Simulation summary

Task: estimate the r2SCAN+D3(BJ) result for WMoS3Se (Pmc21).
Answer: mean atomic volume 18.6 A^3/atom

Q: What does HSE06 give for the (100) Cs2RhF4Cl2 surface (I4/mmm) (slab thickness = 10.4 Å)?
A: The E_vac − E_CBM is 5.49 eV.

Task: estimate the r2SCAN-L result for Sc3NiC4 (Immm).
Answer: DOS within ~0.4 eV of EF 0.311 states/eV per atom

Q: What does PBEsol give for the (110) surface of ZrPdIn2 (P4/mmm) (6.8 Å film)?
A: The workfunction is 4.20 eV.

Q: What does HSE06 give for Sr2AuN (R3m)?
A: The formation energy is -0.59 eV/atom.

Q: What does mBEEF give for La12Sc6CoPt11 (Amm2)?
A: The DOS within ~0.4 eV of EF is 0.971 states/eV per atom.

Task: estimate the PBEsol result for Y3Sc2AlPN5 (P1) (dopants on mutually distant sites).
Answer: computed largest energy gap near the Fermi level 0.421 eV and computed electronic gap between occupied and empty levels 0.421 eV

Q: What does r²SCAN give for MnBe5Te6 (Cm)?
A: The harmonic mean of the directional hole effective masses is 0.320 m_0, the VRH shear modulus G is 33.09 GPa, the E_Hill is 82.75 GPa, the max. atomic spin moment ms is 4.444 μB, the enthalpy of mixing ΔH_mix from the F-43m end members BeTe and MnTe is 22.55 meV per atom and the Poisson's ratio (Hill) is 0.251.

Q: What does optB88-vdW+U give for substitutional Cl on the O site in LaVO4 (I41/a) (x_Cl = 12.5%)?
A: The total spin magnetic moment of the cell is 1 μB and the max. atomic spin moment ms is 0.964 μB.

Task: estimate the HSEsol result for Na2CdSiSe4 (I-4).
Answer: computed band-gap energy 2.90 eV

Q: What does PBEsol give for Y2ScInN4 (Pmm2)?
A: The mean atomic volume is 13.2 A^3/atom.

Q: What does LDA give for Sr8ZnAg (Cmmm)?
A: The DOS within ~0.4 eV of EF is 1.119 states/eV per atom.

Q: What does SG4 give for SrPtAl6 (P4/mmm)?
A: The DOS within ~0.4 eV of EF is 0.297 states/eV per atom.

Task: estimate the AM05 result for Ca2GaAl2 (C2/m).
Answer: DOS within ~0.4 eV of EF 0.473 states/eV per atom

Task: estimate the PBEsol result for Ni2AuInSb (P3m1).
Answer: DOS within ~0.4 eV of EF 0.436 states/eV per atom

Task: estimate the LDA result for the (11-20) In2Ga2BAs5 surface (R3m) (slab thickness = 8.0 Å).
Answer: VBM depth below vacuum 4.94 eV

Q: What does LDA give for Ag12InSn2 (I4/m) (remark: doubtful: it includes the strain energy of another functional's geometry)?
A: The formation energy is 0.01 eV/atom.

Task: estimate the PBEsol result for MoAlSb (I4mm).
Answer: bulk modulus 157 GPa

Q: What does optB88-vdW give for a neutral Ag vacancy (next to 3 Ag and 9 Pt) in Pt2Ag (P3) (periodic cell with 36 atoms)?
A: The DOS within ~0.4 eV of EF is 0.895 states/eV per atom.

Task: estimate the SevenNet-0 (machine-learned potential) result for IrPdPtAgO6 (R3).
Answer: formation energy -0.38 eV/atom

Task: estimate the rev-vdW-DF2 result for a (010)-oriented film of Al2Cu (t_film ≈ 8 Å, surface ∥ parent {110}_cubic, outermost Cu → Ni).
Answer: workfunction 4.00 eV

Task: estimate the PBEsol result for the (110) HgZnSeTe surface (Pmn21) (slab thickness = 7.7 Å).
Answer: computed band-gap energy 1.17 eV

Q: What does r²SCAN give for the (100) surface of In2GaTe2Se (Imm2) (6.3 Å film)?
A: The DOS within ~0.2 eV of EF is 0.350 states/eV per atom.

Task: estimate the BEEF-vdW result for the (010) Y2PdGa2 surface (C2/m) (slab thickness = 6.4 Å).
Answer: DOS within ~0.2 eV of EF 0.977 states/eV per atom